First-principles data

BiGaO3(010) on a trigonal SiO2(10-10) substrate | r2SCAN+rVV10 | shortest interatomic distance across the interface: 1.61 Å
R-3 Ba2BiSbO6(01-12) on Fd-3m Si(100) | r2SCAN+rVV10 | shortest interatomic distance across the interface: 1.66 Å
Cu3Al(100) on a PbSe(111) substrate | r2SCAN+rVV10 | shortest interatomic distance across the interface: 2.77 Å | interfacial dipole shift: 0.895 eV
Y2C(0001) on a PbF2(111) substrate | r2SCAN+rVV10 | shortest interatomic distance across the interface: 2.21 Å | interfacial dipole shift: 0.605 eV
Mo2GaC(10-10) on a MgF2(110) substrate | r2SCAN+rVV10 | shortest interatomic distance across the interface: 2.31 Å | interfacial dipole shift: 0.496 eV
Fm-3m Ag(100) on P-43n Ag3PO4(110) | r2SCAN+rVV10 | shortest interatomic distance across the interface: 2.34 Å | interfacial dipole shift: -1.03 eV
ErSb(100) on a RbH(100) substrate, lattice match 2 | r2SCAN+rVV10 | shortest interatomic distance across the interface: 2.14 Å | interfacial dipole shift: 3.39 eV
LaPt2(110) on a cubic CdSe(110) substrate | r2SCAN+rVV10 | shortest interatomic distance across the interface: 2.66 Å | interfacial dipole shift: -1.80 eV
Sb2Te(0001) on a Bi2Te2Se(0001) substrate | r2SCAN+rVV10 | shortest interatomic distance across the interface: 3.63 Å | interfacial dipole shift: -0.106 eV
MoSi2(001) on a Bi4Si3O12(100) substrate | r2SCAN+rVV10 | shortest interatomic distance across the interface: 1.66 Å | interfacial dipole shift: 0.323 eV
R-3 CaPtF6(01-12) on Imma NiFe2O4(011) [spinel (111)] | r2SCAN+rVV10 | shortest interatomic distance across the interface: 2.04 Å
Im-3m W(110) on Ia-3 La2O3(110) | r2SCAN+rVV10 | shortest interatomic distance across the interface: 1.86 Å | interfacial dipole shift: 3.45 eV
Pm-3m NbRh3(100) on Fd-3m C(100) | r2SCAN+rVV10 | shortest interatomic distance across the interface: 2.07 Å
NdAlO3(01-12) on a KF(100) substrate | r2SCAN+rVV10 | shortest interatomic distance across the interface: 2.45 Å
AuBr(001) on a Si(100) substrate | r2SCAN+rVV10 | shortest interatomic distance across the interface: 2.27 Å | interfacial dipole shift: 0.220 eV
ErSb(100) on an Ag2BaGeS4(001) substrate | r2SCAN+rVV10 | shortest interatomic distance across the interface: 2.75 Å | interfacial dipole shift: -0.151 eV